Computed values

With LDA, we obtain for AuO2 [P42/mnm] a mean density of states in a window of roughly ±0.2 eV centred on EF of 0.300 states/eV per atom and a total energy with respect to the Cmcm structure of -157.1 meV atom⁻¹.
Calculations on TlAlBi2 [P4/mmm] with PBEsol yield a mean density of states in a window of roughly ±0.2 eV centred on EF of 0.481 states/eV per atom.
Calculations on ZrAgSiAs [P4/nmm] with LDA yield a mean density of states in a window of roughly ±0.2 eV centred on EF of 0.222 states/eV per atom.
With RPBE+SOC, we obtain for D022 TaAl3 a mean density of states in a window of roughly ±0.2 eV centred on EF of 0.159 states/eV per atom and a Fermi-surface average of vF of 3.269 10⁵ m/s.
With LAK, we obtain for Heusler FeCo2Si (remark: doubtful) a mean density of states in a window of roughly ±0.2 eV centred on EF of 0.146 states/eV per atom and a DOS spin polarization near EF of 89.98 %.
Calculations on rock-salt GeC [Fm-3m] (+3% biaxial strain in the (001) plane, other dimensions held) with WC yield a mean density of states in a window of roughly ±0.2 eV centred on EF of 0.462 states/eV per atom and a Fermi-surface average of vF of 7.046 10⁵ m/s.
Calculations on Ge3C [P-4m2] (+3.6% shear strain between [100] and [001]) with GFN1-xTB (tight binding) yield a mean density of states in a window of roughly ±0.2 eV centred on EF of 0.061 states/eV per atom, a total energy per atom referenced to zero strain of 3.663 meV atom⁻¹ and a shearing stress of 1.785 GPa.
With PBE, we obtain for AlB2-type TaB2 ([11-20]–[1-100] shear strain: +1.12%) a mean density of states in a window of roughly ±0.2 eV centred on EF of 0.342 states/eV per atom, a Fermi-surface average of vF of 8.562 10⁵ m/s, a total energy per atom referenced to zero strain of 0.832 meV atom⁻¹ and a shearing stress of 2.513 GPa.
Calculations on TaTi3Si3Ge [Pmm2] (+1.2% biaxial strain in the (001) plane) with PBEsol yield a mean density of states in a window of roughly ±0.2 eV centred on EF of 0.613 states/eV per atom, a total energy per atom referenced to zero strain of 1.987 meV atom⁻¹ and a mean in-plane normal stress in the tension-positive convention of 1.829 GPa.
Calculations on BiInAsSb [R3m] (on the lattice of BiAlAsSb) with r²SCAN+SOC yield a mean density of states in a window of roughly ±0.2 eV centred on EF of 0.470 states/eV per atom.
With r2SCAN, we obtain for GdYP2 [R-3m] a mean density of states in a window of roughly ±0.2 eV centred on EF of 0.073 states/eV per atom, a DOS spin polarization near EF of 36.58 % and a maximum atom-resolved spin moment of 7.006 μ_B.
Calculations on WVO4 [Cmmm] (uniaxial strain ε = -0.5% along [010]) with PBE yield a mean density of states in a window of roughly ±0.2 eV centred on EF of 0.447 states/eV per atom, a DOS spin polarization near EF of 59.04 %, a maximum atom-resolved spin moment of 1.673 μ_B, a total energy per atom referenced to zero strain of 0.402 meV atom⁻¹ and a uniaxial stress (+ tensile, − compressive) of -1.961 GPa.
Calculations on HfZrTiN3 [Imm2] (+0.8% uniaxial strain along [100]) with PBEsol yield a mean density of states in a window of roughly ±0.2 eV centred on EF of 0.383 states/eV per atom, a total energy per atom referenced to zero strain of 0.833 meV atom⁻¹ and a uniaxial stress (+ tensile, − compressive) of 3.104 GPa.
With revTPSS, we obtain for SiIn [I-4m2] (at 0.5 GPa) a mean density of states in a window of roughly ±0.2 eV centred on EF of 0.465 states/eV per atom and a Fermi-surface average of vF of 10.51 10⁵ m/s.
With PBEsol, we obtain for PtPdNi2Ge4 [Pm] ((001)-plane biaxial strain: -1%) a mean density of states in a window of roughly ±0.2 eV centred on EF of 0.290 states/eV per atom, a total energy per atom referenced to zero strain of 2.241 meV atom⁻¹ and a mean in-plane normal stress in the tension-positive convention of -2.355 GPa.
With PBE+D3(BJ), we obtain for WReS4 [P-6m2] a mean density of states in a window of roughly ±0.2 eV centred on EF of 0.598 states/eV per atom.